Computed values

PBEsol run on Zr2TiPtSi4 in Pm, neutral Pt vacancy, 32-atom cell finished: mean density of states in a window of roughly ±0.4 eV centred on EF = 0.511 states/eV per atom
PBEsol run on Hf3Sc3Ru4Ni2 in I4/mmm finished: volumetric mass density = 10.35 g/cm^3, average nearest-neighbor distance = 2.735 Å, a-axis lattice constant = 4.516 Å, length of lattice vector c = 18.77 Å, mean interatomic distance between scandium and its 8 nearest neighbouring atoms = 2.747 Å, mean interatomic distance between hafnium and its 8 nearest neighbouring atoms = 2.747 Å
TM run on tetragonal MnPdP in P4/nmm, no. 129, neutral vacancy on the palladium sublattice (V_Pd), 24-atom simulation cell, with respect to the elemental phases (remark: doubtful: it includes the strain energy of another functional's geometry) finished: formation enthalpy = 1.58 eV
r2SCAN+SOC run on hexagonal ordered Cu3In0.5Ga0.5 in P-6m2, no. 187 finished: mean density of states in a window of roughly ±0.4 eV centred on EF = 0.300 states/eV per atom
DD-RSH-CAM run on monoclinic TiMnO4 in P2_1/c, no. 14, sulfur dopant on an oxygen site (S_O) (next to 1 Mn and 2 Ti), 1-in-24 replacement finished: calculated maximum gap around the Fermi energy = 1.153 eV, calculated occupied-unoccupied gap = 1.153 eV, cell spin magnetic moment = 0.000 μ_B, largest atomic spin magnetic moment = 2.987 μ_B
optPBE-vdW run on triclinic Pb3TeSeBr2 in P-1, no. 2 (remark: doubtful: it includes the strain energy of another functional's geometry) finished: enthalpy of formation = -0.77 eV per atom
PBEsol run on tetragonal ordered HgS0.25Te0.75 in P-4m2, no. 115 finished: compression modulus = 45 GPa
HISS run on monoclinic CoAl2Si2 in C2/m, no. 12 finished: calculated VBM–CBM gap = 0.00 eV
PBEsol run on tetragonal HfV2WN2(110) surface in P4mm, no. 99, 8.7 Å thick film finished: surface energy γ = 2.04 J m-2
r2SCAN run on rhombohedral CaMgY2Au4 in R-3m, no. 166, zirconium dopant on a calcium site (Zr_Ca), 1-in-4 replacement finished: mean density of states in a window of roughly ±0.4 eV centred on EF = 0.519 states/eV per atom
HSE06 run on rhombohedral Ba2LaRuO6 in R-3, no. 148, fluorine dopant on an oxygen site (F_O), 1-in-18 replacement (remark: not the ground state) finished: calculated occupied-unoccupied gap = 0.269 eV, cell spin magnetic moment = 8 μ_B, largest atomic spin magnetic moment = 2.181 μ_B
PBEsol run on orthorhombic MgInBi in Pnma, no. 62, neutral bismuth antisite on the indium site (Bi_In), calculated in a cell of 24 atoms finished: mean density of states in a window of roughly ±0.4 eV centred on EF = 0.335 states/eV per atom